| Compound | Symmetry | Functional | net spin moment [μB/atom] |
|---|---|---|---|
| TaSr<sub>3</sub>NaO<sub>6</sub> | R-3c | r²SCAN | 0.00 |
| Be<sub>7</sub>SiN<sub>6</sub> | Cm | r²SCAN | 0.00 |
| ReAlO<sub>5</sub> | Cc | r²SCAN | 0.00 |
| GaMnLa<sub>2</sub>O<sub>6</sub> | C2/m | r²SCAN | 0.00 |
| ReYC | C2/m | r2SCAN+rVV10 | 0.00 |
| Na6MgO4 | P63mc | r²SCAN | 0.00 |
| PbSc<sub>2</sub>C | P6<sub>3</sub>/mmc | r2SCAN+rVV10 | 0.00 |
| Al<sub>3</sub>Co<sub>2</sub>Na<sub>5</sub>O<sub>10</sub> | R-3m | r2SCAN+rVV10 | 0.00 |